DFT results

TiN(100) (clean surface), reaction [C4H9S]* + LaCp3 → C5H5* + [C4H9S]La(C5H5)2 (LaCp3 = tris(cyclopentadienyl)lanthanum) at a full inhibitor layer of butanethiol (bound by BuSH → C4H9S* + ½ H2; 5.6 per nm²), less one molecule per cell,, slab cell with a surface area of 1.78 nm²; rev-vdW-DF2//r²SCAN+rVV10 (remark: not checked against measurements; in the adsorbed product the ligand only bridges to the surface; other bonds change too; the reference layer relaxed to a lower form); E(adsorbed products) − E(separated reactants): 1.13 eV
hydroxylated (-111) surface of monoclinic HfO₂ with terminal and bridging OH coverages of 2.3 and 2.3 nm⁻², respectively, reaction O-H* + Ru(tmm)(CO)3 → O-Ru(CO)3(tmm·H)* (Ru(tmm)(CO)3 = tricarbonyl(trimethylenemethane)ruthenium), slab cell with a surface area of 1.31 nm²; optB88-vdW//r²SCAN+rVV10 (remark: not checked against measurements; includes a surface proton's move; the reference surface relaxed to a lower form; the surface rearranged as it relaxed); E(adsorbed products) − E(separated reactants): -0.63 eV
bare W(110) slab, reaction Mo(C6H6)2 → Mo(C6H6)* + C6H6* at a full inhibitor layer of butanethiol (bound by BuSH → C4H9S* + ½ H2; 6.1 per nm²), supercell area 1.48 nm², p_gas = 10 Pa; transition-state theory on r²SCAN+rVV10 (remark: not checked against measurements; from a constrained structure, not a true saddle; the inhibitors move aside, over an unknown barrier; with estimated vibrations); log10 of the pre-exponential factor for the reaction from the adsorbed state in s⁻¹ at 250 °C: 11.0; log10 of the rate constant from the adsorbed state in s⁻¹ at 250 °C: -69.4
a-SiO₂ with an OH site density of 4.1 sites/nm², reaction O-H* + Cu(dmap)2 → O-Cu(dmap)* + Hdmap (Cu(dmap)2 = bis(1-dimethylamino-2-propoxo)copper), supercell area 1.45 nm², p_gas = 10 Pa; transition-state theory on r²SCAN+rVV10 (remark: this method missed its lab check on sticking probabilities; no saddle was found; one patch of a glass that a learned potential made; the slab has a lower form); log10 of the net turnover frequency in s⁻¹ at 150 °C, neglecting competing reactions: 2.5; log10 of the net turnover frequency in s⁻¹ at 250 °C, neglecting competing reactions: 4.1; log10 of the net turnover frequency in s⁻¹ at 350 °C, neglecting competing reactions: 4.1; log10 of the net turnover frequency in s⁻¹ at 450 °C, neglecting competing reactions: 4.1